PBEsol gives Ba2SrMgS4 (P2/m) an atomic volume of 26.9 A^3/atom.